Calculated properties

We ran GFN1-xTB (tight binding) on GeSi7 (P-4m2) (-3% uniaxial strain along [001]) and found that its atomic volume is 22 A^3/atom.
When HfTiMnNi (P4mm) is calculated with RPA@r²SCAN, the formation enthalpy is -0.3 eV per atom.